First-principles data

revTPSS gives MgZnGe2Te6 (space group #6) (remark: doubtful: so small a gap may close between the k-points) a computed bandgap of 0.08 eV. DFT-PBEsol predicts that the (11-20) surface of GaAlBi2 (space group #156) (4.5 Å slab) has an electron affinity of 3.63 eV. DFT-PBE predicts that a Zn-for-Al substitution (Zn_Al) in AlSb (space group #156) (1 out of 18) (remark: doubtful) has an energy of substitution of 0.51 eV. DFT (LDA) predicts that a two-dimensional crystal of WSSe (space group #160) (4L) (remark: doubtful) has an electron affinity of 5.80 eV. DFT-PBEsol predicts that the (010) surface of TaNbAs2 (space group #44) (6.9 Å slab) has a WF of 4.80 eV. DFT-PBE predicts that the (110) surface of Heusler LiAg2In (4.7 Å slab) has a surface energy of 0.66 J/m2. DFT (LDA) predicts that Ga5AlSb6 (space group #6) has a mass density of 5.480 g/cm3, a mean nearest-neighbour (NN) spacing of 2.622 Å, a cell length a of 7.417 Å, a cell parameter along the b axis of 4.306 Å, a lattice parameter c of 10.49 Å and a cell angle beta (conventional cell) of 90.16 °. MACE-MPA-0+D3(BJ) (machine-learned potential) predicts that a neutral vacancy on the O sublattice (V_O) (site 2 of 4) in TaNbO5 (space group #8) (28-atom host supercell, chemical potentials taken from the elemental phases) (remark: doubtful: it relaxed to a cell whose proportions differ from the given one's by over 8%) has a formation energy E_f of 5.47 eV. HSE06@PBE predicts that a neutral vacancy on the Te sublattice (V_Te) (next to 3 Ga) in InGaSeTe (space group #156) (32-atom supercell) (remark: doubtful: the step to a band edge, which was taken from another method's bands, may not hold here) has a computed width of the largest electronic gap close to E_F of 0.315 eV and a computed energy separation between the highest filled and lowest empty states of 0.315 eV. HSE06@PBE predicts that the (11-20) surface of Mg2SSe (space group #156) (10.4 Å slab) has an electron affinity of 3.02 eV. PET-MAD-S 1.6 (machine-learned potential) gives a neutral Al vacancy (site 1 of 4) in Ta3Al5 (space group Pmmm) (32-atom cell, Ta-rich) a formation energy E_f of 1.93 eV. PBE+D3(BJ) gives a two-dimensional crystal of GaTaTe4 (space group #10) (3L) an electronic DOS in a window of about ±0.2 eV centered on the Fermi energy of 0.482 states/eV per atom. rev-vdW-DF2 gives a neutral B-on-Al antisite in AlBN2 (space group Cm) (32-atom cell, from the pure elements) a formation energy E_f of 1.19 eV. RPBE predicts that the (100) surface of GaAl4As5 (space group #44) (8.1 Å slab) has an electron affinity of 3.84 eV. DFT (r2SCAN) predicts that a Cu-for-Hg substitution (Cu_Hg) in HgZn3S4 (space group #115) (ε_biaxial = +1.2%, strain plane (001) in the ordered-cell basis, doping level 1/4) (remark: doubtful) has a net spin magnetisation per cell of 0.384 μ_B and a largest local spin magnetic moment μ_spin of 0.160 μ_B. PET-OMat-S (machine-learned potential) predicts that the (001) surface of alpha-cristobalite SiO2 (5.3 Å slab) has a surface energy of 1.92 J/m2. In the lab, SiO2 (phase not stated) shows a mean surface energy of 0.307 J/m² (silica). EAM (force field) predicts that the (0001) surface of 2H-Ag (4.8 Å slab) has a surface energy of 0.61 J/m2. Measurements on Ag (Fm-3m) find a mean surface energy of 1.14 J/m² (crystal-vapour). rev-vdW-DF2 predicts that a two-dimensional crystal of HfSTe (space group #156) (2L) has an electronic DOS in a window of about ±0.2 eV centered on the Fermi energy of 0.133 states/eV per atom. DFT-PBEsol predicts that Ca3GeS (space group Pnma) has a computed width of the largest electronic gap close to E_F of 0.631 eV and a computed energy separation between the highest filled and lowest empty states of 0.631 eV. PW91 gives the (110) surface of chalcopyrite MgSiN2 (4.9 Å slab) an ionization potential (IP) of 5.05 eV. DFT-PBE predicts that the (001) surface of NiAsSe (space group #198) (5.9 Å slab) has a surface energy of 0.48 J/m2. DFT-PBEsol predicts that La2OSeS (space group #31) has an average volume per atom of 23.3 Å3/atom. DFT (LDA) predicts that orthorhombic GeSe has an E_f of -0.20 eV per atom. Measurements on it find a formation enthalpy of -50.3 kJ/mol (298.15 K, fluorine combustion calorimetry). DFT (LDA) predicts that a Si-for-P substitution (Si_P) in Ga3NPAs (space group #156) (1 out of 4) has a cell length a of 3.640 Å, a lattice parameter c of 9.143 Å, a mean dopant–neighbour distance over the 4 closest atoms of 2.312 Å and an atomic volume change ΔΩ/Ω_0 of 0.247 %. DFT-PBEsol predicts that a neutral vacancy on the N sublattice (V_N) in WTiN2 (space group #164) (36-atom supercell) has a mean outward relaxation of the nearest neighbours around the defect of 0.036 Å and a greatest distance moved by any host atom of 0.064 Å. MS2 gives a sheet of As2Sb2Br5ClI6 (remark: doubtful: it includes the strain energy of another functional's geometry) an alloy formation energy referenced to the corresponding AsSbCl3I3 and AsSbBr3I3 sheets of 0.716 meV per atom. DFT (r2SCAN) gives the (010) surface of GaAlSb2 (space group #8) (5.6 Å slab) a WF of 4.43 eV. rev-vdW-DF2 gives a two-dimensional crystal of H5As3O10 (space group #2) (1 layer thick) a thickness between the outermost atoms of 5.877 Å, a cell length a of 4.657 Å and a cell parameter along the b axis of 7.226 Å. hybrid DFT (HSE06) gives the (11-20) surface of In2AlSb2As (space group #156) (8.9 Å slab) an ionization potential (IP) of 5.17 eV. DFT-PBE gives Mg2ZnCd3O6 (space group #8) an E_f of -1.61 eV per atom. LDA (VWN) predicts that a two-dimensional crystal of α-MoTe2 (2L) (remark: doubtful) has a hole effective mass (harmonic mean over directions) of 7.407 m0. DFT-PBE gives SnSiO4 (space group F222) an E_f of -2.02 eV per atom.